Calculated properties

formula & symmetry & case & theory & remark & lowest optical phonon frequency at Γ (imaginary shown as negative) [1/cm] \\
\hline
MnP-type nickel monosilicide & Pnma, orthorhombic & -2% uniaxial strain along [100] & PBEsol & - & 153.3 \\
TaLaAs$_2$ & R-3m, rhombohedral & - & MACE-MPA-0 (machine-learned potential) & - & 80.90 \\
Au$_2$YSi$_2$ & I4/mmm, tetragonal & +6.75% shear strain between [110] and [001] & PBEsol & - & 52.43 \\
Tl3TeCl & C2/m & - & LDA & - & 17.05 \\
CuPd$_2$Nb & P4/mmm, tetragonal & - & PET-OMat-S (machine-learned potential) & - & 71.18 \\
GaAuSTe & I2$_1$2$_1$2$_1$, orthorhombic & on the lattice of AgGaSTe & PBEsol & - & -28.29 \\
NaHf2N3 & P-3m1 & +0.5% biaxial strain in the (0001) plane & HSE06 & - & 69.36 \\
Ta2WNi & P4/mmm & - & LDA & - & 97.82 \\
VSi & Pnma, orthorhombic & on the lattice of TiSi & PBEsol & - & 129.6 \\
Ag$_2$Cu$_3$Ni & P-3m1, trigonal & -1% uniaxial strain along [0001] & EAM (force field) & - & 44.43 \\
SnCu$_2$Pd$_2$ & I4mm, tetragonal & - & MACE-MPA-0 (machine-learned potential) & - & 78.25 \\
Cu3Sn & P63/mmc & - & PET-OMAD-S (machine-learned potential) & - & 52.42 \\
cobalt monogermanide (CoGe) & P6/mmm, hexagonal & - & PBEsol & - & -132.2 \\
GaCo$_3$Sc$_2$ & R-3m, rhombohedral & - & LDA & - & 104.4 \\
SbAlF$_6$ & R-3, rhombohedral & on the lattice of IrAlF6 & PBEsol & - & 106.7 \\
SrCaY2Au4Zn4 & C2/m & - & r2SCAN & - & 45.03 \\
Pb$_3$Mg$_2$ & R-3m, rhombohedral & - & PET-OMAD-S (machine-learned potential) & - & 13.19 \\
Al$_4$Ta$_2$Hf & I4/mmm, tetragonal & - & HSE06 & - & 78.28 \\
rutile titanium dioxide & P4$_2$/mnm, tetragonal & - & r2SCAN & doubtful & 76.77 \\
SnInSb$_2$ & R-3m, rhombohedral & - & r2SCAN & - & 84.34 \\
ZnCuY$_2$As$_2$O$_2$ & P-4m2, tetragonal & - & r2SCAN & - & 57.66 \\
MgHg4O5 & I4/m & - & PBEsol & - & 48.39 \\
BaRh2Cu3 & P6/mmm & - & PBEsol & - & 72.81 \\
Hf$_4$S$_5$Te$_3$ & Pm, monoclinic & -0.8% uniaxial strain along [100] & r²SCAN+D3(BJ) & - & 17.34 \\